Calculated properties

| Crystal | Space group | Method | Remark | Enthalpy of mixing ΔH_mix from the R3 end members Mg2TiGeO6 and Mg2TiSiO6 [meV atom⁻¹] |
|---|---|---|---|---|
| Ti2Mg4SiGeO12 | No. 146 | DFT-r2SCAN | doubtful: it includes the strain energy of another functional's geometry | 3.283 |